Relaxed structures from a DFT study of these cases:
- bulk polar (Pca21) ZrO2; stress-free
- bulk rock-salt TiN; stress-free
- a shorted capacitor of polar (Pca21) ZrO2 (001) between Ti-ended TiN(111) electrodes; 8 cation planes thick, rock-salt TiN strained to fit the film, abrupt single-domain model

They can include metastable forms, forms that only their symmetry keeps from distorting, and reference structures, such as a clean host or a free molecule. Many lattices were held, and may come from another functional. Learned potentials proposed many of the starting structures, and made any amorphous part.

A periodic stack of film and electrode (3 H, 30 N, 96 O, 40 Ti and 48 Zr atoms), relaxed in r2SCAN+rVV10 with its third lattice vector free:
217
Lattice="5.2694 0 0 0 15.1772 0 1.1947 -4.7446 30.0206" pbc="T T T"
Zr 5.261 5.003 0.019
O 0.907 1.502 0.722
O 3.533 5.944 0.724
O 3.552 11.011 0.753
O 0.93 11.547 0.831
O 3.523 0.868 0.905
O 0.894 6.581 0.864
O 4.172 3.509 1.059
O 1.532 3.937 1.07
O 4.099 8.562 1.074
O 4.089 13.617 1.101
O 1.422 14.067 1.108
O 1.495 8.966 1.182
Zr 0.187 2.493 2.448
Zr 2.821 4.957 2.448
Zr 2.816 -0.185 2.503
Zr 0.187 7.652 2.498
Zr 2.827 10 2.459
Zr 0.186 12.659 2.469
O 1.939 1.5 3.237
O 4.583 5.949 3.217
O 4.577 0.878 3.295
O 1.944 6.582 3.279
O 4.592 11.001 3.261
O 1.958 11.647 3.271
O 3.847 3.563 3.664
O 1.212 3.889 3.669
O 3.859 8.628 3.712
O 3.875 13.654 3.734
O 1.223 14.01 3.733
O 1.235 8.983 3.752
Zr 5.146 -0.146 5.043
Zr 2.518 2.544 4.989
Zr 5.153 4.925 4.984
Zr 2.506 7.618 5.035
Zr 5.142 9.987 5.038
Zr 2.508 12.658 5.042
O 3.391 5.93 5.745
O 3.385 0.864 5.775
O 0.759 1.537 5.756
O 0.748 6.605 5.763
O 3.385 10.987 5.793
O 0.751 11.657 5.792
O 4.105 3.549 6.232
O 1.47 3.92 6.236
O 4.09 8.609 6.284
O 1.456 8.985 6.306
O 4.093 13.659 6.301
O 1.46 14.034 6.299
Zr 5.459 2.554 7.536
Zr 2.826 4.923 7.537
Zr 2.838 -0.149 7.571
Zr 5.465 7.617 7.567
Zr 2.834 9.973 7.589
Zr 5.466 12.663 7.586
O 4.597 0.86 8.304
O 1.957 1.537 8.277
O 4.598 5.921 8.27
O 1.953 6.607 8.298
O 4.602 10.978 8.322
O 1.961 11.66 8.333
O 3.878 3.545 8.779
O 1.245 3.918 8.782
O 3.888 8.603 8.84
O 1.257 -1.147 8.855
O 1.252 8.98 8.857
O 3.89 13.66 8.856
Zr 5.151 -0.156 10.116
Zr 2.525 2.538 10.059
Zr 5.159 4.94 10.077
Zr 2.489 7.619 10.126
Zr 5.146 9.957 10.137
Zr 2.514 12.676 10.132
O 0.755 1.529 10.807
O 3.362 5.907 10.773
O 3.4 10.995 10.847
O 3.396 0.855 10.856
O 0.763 6.583 10.897
O 0.772 11.642 10.913
O 4.096 3.542 11.312
O 1.458 3.892 11.295
O 4.112 -1.518 11.421
O 1.471 -1.138 11.419
O 4.071 8.61 11.383
O 1.437 8.971 11.42
Zr 5.471 2.55 12.592
Zr 2.819 4.893 12.569
Zr 2.886 -0.16 12.667
Zr 2.827 10.014 12.652
Zr 5.516 12.674 12.705
Zr 5.44 7.66 12.753
O 4.51 5.917 13.242
O 1.989 1.549 13.331
O 4.613 0.882 13.45
O 4.593 11.014 13.465
O 1.997 11.724 13.472
O 1.846 6.483 13.552
O 3.956 3.571 13.839
O 1.295 3.916 13.803
O 3.81 8.617 13.886
O 1.311 9.125 13.942
O 3.981 -1.519 14.005
O 1.351 -1.092 13.999
Zr 5.22 5.11 15.016
Zr 2.546 2.599 15.087
Zr 2.203 7.633 15.235
Zr 5.063 9.851 15.191
Zr 5.17 -0.157 15.259
Zr 2.503 12.755 15.3
O 1.307 1.174 16.005
O 3.945 1.323 16.12
O 3.633 6.271 16.085
O 1.182 11.312 16.118
O 1.249 3.699 16.239
O 3.949 3.884 16.322
O 3.84 11.36 16.254
O 3.639 8.845 16.374
O 1.087 6.174 16.527
O 1.223 -1.285 16.573
O 3.863 -1.244 16.551
O 1.063 8.823 16.66
Zr 4.882 7.453 17.345
Zr 5.193 -2.711 17.549
Zr 2.582 0.307 17.503
Zr 2.538 4.857 17.469
Zr 5.052 2.588 17.586
Zr 2.5 10.233 17.559
H 3.474 1.826 18.624
O 1.017 1.18 18.834
O 0.943 4.29 18.837
O 3.65 6.037 18.831
O 3.595 8.824 18.926
O 0.876 10.398 18.864
O 0.883 7.354 19.034
H 0.841 -1.757 19.183
H 3.588 -0.339 19.214
Ti 2.075 2.769 19.895
Ti 4.53 1.227 20.101
Ti 4.529 4.286 20.09
Ti 4.491 10.405 20.084
Ti 1.813 11.878 20.103
Ti 4.465 -1.789 20.222
Ti 1.824 -0.239 20.21
Ti 1.812 5.862 20.194
Ti 4.416 7.379 20.238
Ti 1.809 8.839 20.18
N 2.752 1.276 21.237
N 5.427 2.788 21.192
N 2.748 4.31 21.207
N 5.37 -3.301 21.293
N 2.695 -1.774 21.253
N 5.359 -0.253 21.275
N 5.348 5.838 21.279
N 2.692 7.355 21.324
N 5.334 8.876 21.304
N 2.711 10.372 21.262
Ti 3.592 -3.276 22.429
Ti 3.625 -0.253 22.444
Ti 0.979 1.29 22.42
Ti 3.564 2.806 22.407
Ti 0.996 4.299 22.424
Ti 0.995 -1.783 22.461
Ti 3.608 5.823 22.452
Ti 0.997 7.349 22.493
Ti 3.593 8.861 22.493
Ti 0.942 10.385 22.479
N 4.493 1.288 23.637
N 1.852 -3.295 23.683
N 4.488 -1.778 23.675
N 1.854 -0.238 23.654
N 1.848 2.797 23.651
N 4.486 4.308 23.658
N 1.852 5.817 23.693
N 4.488 7.351 23.712
N 1.843 8.87 23.719
N 4.472 10.378 23.708
Ti 5.367 -3.295 24.913
Ti 2.727 -1.772 24.899
Ti 5.358 -0.237 24.893
Ti 2.74 1.295 24.862
Ti 5.361 2.795 24.872
Ti 2.74 4.306 24.904
Ti 5.351 5.826 24.935
Ti 2.718 7.347 24.961
Ti 5.369 8.87 24.974
Ti 2.736 10.376 24.965
N 3.625 -0.242 26.03
N 3.603 -3.274 26.129
N 6.259 -1.764 26.052
N 6.223 1.271 26.063
N 3.585 2.793 26.083
N 6.22 4.306 26.107
N 3.639 5.84 26.133
N 6.239 10.386 26.139
N 6.275 7.319 26.187
N 3.604 8.873 26.167
Ti 4.531 -1.746 27.146
Ti 1.9 -0.248 27.117
Ti 1.785 -3.24 27.243
Ti 4.431 1.282 27.176
Ti 1.788 2.762 27.211
Ti 4.433 4.284 27.221
Ti 1.914 5.752 27.202
Ti 4.527 7.381 27.205
Ti 1.867 8.874 27.281
Ti 4.513 10.41 27.294
O 5.411 -0.235 28.339
O 2.742 -1.678 28.366
O 5.237 2.749 28.446
O 5.315 -3.168 28.513
O 2.68 1.258 28.461
O 2.629 4.176 28.533
Zr 3.703 2.814 29.949
Zr 3.812 -2.336 30.012
Zr 6.4 5.305 29.99
Zr 3.72 7.865 30.012
Zr 6.352 10.329 29.969

A periodic stack of film and electrode (3 H, 30 N, 96 O, 40 Ti and 48 Zr atoms), relaxed in r2SCAN+rVV10 with its third lattice vector free:
217
Lattice="5.2694 0 0 0 15.1772 0 1.5159 -2.5749 30.0255" pbc="T T T"
Zr 5.216 9.975 0.006
O 0.888 1.445 0.718
O 3.547 0.853 0.794
O 3.442 5.87 0.782
O 0.805 6.564 0.801
O 3.505 10.982 0.775
O 0.854 11.59 0.765
O 1.451 3.924 1.041
O 4.073 8.504 1.067
O 1.474 14.032 1.131
O 4.123 3.461 1.174
O 1.468 8.953 1.191
O 4.1 13.606 1.178
Zr 0.2 2.454 2.44
Zr 2.86 -0.186 2.479
Zr 2.808 4.839 2.472
Zr 0.169 7.564 2.5
Zr 2.832 9.96 2.461
Zr 0.185 12.622 2.481
O 1.963 1.468 3.247
O 4.597 0.832 3.283
O 4.557 5.887 3.252
O 1.926 6.52 3.253
O 4.601 10.953 3.261
O 1.956 11.603 3.254
O 3.865 3.5 3.736
O 1.223 3.84 3.689
O 3.86 8.573 3.705
O 1.23 8.915 3.747
O 3.882 13.623 3.748
O 1.244 13.977 3.731
Zr 5.159 -0.203 5.037
Zr 2.521 2.483 5.015
Zr 5.145 4.855 5.005
Zr 2.508 7.548 5.01
Zr 5.152 9.925 5.028
Zr 2.517 12.614 5.029
O 3.394 0.811 5.785
O 0.763 1.477 5.784
O 3.392 5.871 5.773
O 0.753 6.538 5.768
O 3.385 10.93 5.774
O 0.755 11.602 5.781
O 4.105 3.492 6.287
O 1.469 3.86 6.27
O 4.098 8.549 6.277
O 1.465 8.914 6.288
O 4.1 13.609 6.298
O 1.467 13.978 6.296
Zr 2.835 -0.199 7.572
Zr 5.473 2.494 7.562
Zr 2.837 4.856 7.557
Zr 5.465 7.548 7.557
Zr 2.828 9.915 7.562
Zr 5.467 12.611 7.573
O 4.6 0.81 8.317
O 1.965 1.486 8.318
O 4.596 5.866 8.311
O 1.961 6.54 8.307
O 4.596 10.922 8.306
O 1.962 11.603 8.313
O 3.89 3.492 8.838
O 1.255 3.86 8.832
O 3.881 8.55 8.832
O 1.245 8.915 8.83
O 3.885 13.612 8.841
O 1.25 13.979 8.845
Zr 5.148 -0.197 10.114
Zr 2.522 2.5 10.111
Zr 5.155 4.852 10.107
Zr 2.512 7.549 10.102
Zr 5.145 9.913 10.103
Zr 2.508 12.618 10.111
O 3.378 10.927 10.849
O 3.389 0.815 10.862
O 0.76 1.485 10.861
O 3.395 5.869 10.857
O 0.753 6.538 10.855
O 0.743 11.602 10.854
O 4.11 3.496 11.391
O 1.474 3.859 11.388
O 4.093 8.551 11.383
O 1.456 8.917 11.363
O 4.089 13.613 11.374
O 1.459 13.979 11.395
Zr 2.826 9.905 12.635
Zr 5.462 12.629 12.644
Zr 2.85 -0.194 12.667
Zr 5.494 2.486 12.658
Zr 2.86 4.866 12.654
Zr 5.481 7.548 12.654
O 4.618 0.787 13.396
O 1.98 6.566 13.389
O 4.556 10.945 13.413
O 1.918 11.58 13.428
O 1.963 1.48 13.454
O 4.595 5.878 13.452
O 1.288 -1.179 13.947
O 3.94 3.457 13.942
O 1.305 3.9 13.94
O 3.921 8.538 13.936
O 1.282 8.952 13.908
O 3.917 13.576 13.922
Zr 5.101 -0.26 15.222
Zr 2.455 2.585 15.243
Zr 5.09 4.773 15.24
Zr 2.466 7.609 15.203
Zr 5.046 9.929 15.2
Zr 2.4 12.605 15.213
O 3.789 1.163 16.027
O 1.156 6.193 16.027
O 1.197 1.127 16.176
O 3.829 6.232 16.169
O 1.083 11.232 16.19
O 3.717 11.291 16.16
O 3.716 -1.376 16.371
O 1.089 8.724 16.353
O 1.142 3.662 16.502
O 3.777 3.699 16.505
O 3.799 8.789 16.49
O 1.158 13.745 16.508
Zr 2.562 -0.03 17.536
Zr 5.157 2.128 17.531
Zr 2.523 5.234 17.527
Zr 5.185 7.396 17.536
Zr 2.355 9.979 17.565
Zr 4.972 12.527 17.57
O 3.542 1.546 18.826
O 6.187 5.831 18.825
O 3.848 10.728 18.858
O 1.212 11.866 18.879
O 6.22 3.022 19.058
O 3.584 4.356 19.062
Ti 4.531 -0.125 19.974
Ti 1.91 7.516 19.969
Ti 1.957 -1.67 20.141
Ti 1.893 1.419 20.118
Ti 4.527 5.96 20.117
Ti 4.601 9.053 20.131
Ti 4.458 2.975 20.239
Ti 1.817 4.407 20.236
Ti 2.04 10.563 20.235
Ti 4.673 12.002 20.241
N 5.485 -1.606 21.248
N 2.824 -0.113 21.238
N 5.403 1.39 21.233
N 2.776 5.992 21.232
N 5.469 7.499 21.225
N 2.851 8.999 21.237
N 2.735 2.919 21.335
N 5.372 4.466 21.333
N 5.514 10.496 21.295
N 2.879 12.074 21.292
Ti 3.735 -1.599 22.423
Ti 6.31 -0.106 22.416
Ti 6.302 6.002 22.445
Ti 3.688 7.506 22.404
Ti 6.364 8.984 22.424
Ti 3.661 1.384 22.457
Ti 6.297 2.919 22.484
Ti 3.67 4.463 22.487
Ti 3.738 10.534 22.505
Ti 6.393 12.042 22.509
N 1.957 -1.618 23.689
N 4.572 -0.107 23.678
N 1.909 1.397 23.687
N 4.527 2.924 23.697
N 1.895 4.464 23.684
N 4.548 5.986 23.679
N 1.943 7.503 23.665
N 4.599 9.012 23.685
N 1.97 10.524 23.709
N 4.598 12.048 23.708
Ti 5.435 -1.616 24.932
Ti 2.802 -0.12 24.903
Ti 5.438 1.415 24.913
Ti 2.756 2.943 24.925
Ti 5.421 4.442 24.915
Ti 2.798 5.987 24.904
Ti 5.435 7.496 24.91
Ti 2.838 9.02 24.906
Ti 5.486 10.532 24.939
Ti 2.851 12.045 24.978
N 3.721 -1.62 26.133
N 6.341 -0.111 26.103
N 3.659 1.415 26.111
N 6.275 2.95 26.104
N 3.647 4.454 26.127
N 6.314 5.958 26.055
N 3.714 7.52 26.084
N 6.386 9.016 26.121
N 3.723 10.536 26.15
N 6.339 12.038 26.133
Ti 1.967 -1.62 27.193
Ti 4.588 -0.093 27.206
Ti 1.875 1.433 27.19
Ti 4.539 2.913 27.227
Ti 1.857 4.466 27.224
Ti 4.594 6.01 27.172
Ti 1.969 7.438 27.152
Ti 4.628 9.02 27.221
Ti 1.932 10.552 27.31
Ti 4.607 12.032 27.301
H 2.839 0.015 28.241
H 5.603 -1.553 28.329
H 2.915 8.883 28.313
O 2.728 2.962 28.44
O 5.35 4.481 28.441
O 5.502 7.409 28.37
O 5.377 1.464 28.525
O 2.782 5.958 28.529
O 5.536 10.506 28.554
Zr 4.116 -0.156 29.975
Zr 6.666 2.349 30.019
Zr 3.993 4.905 30.011
Zr 4.075 10.075 30.013
Zr 6.748 12.424 29.961
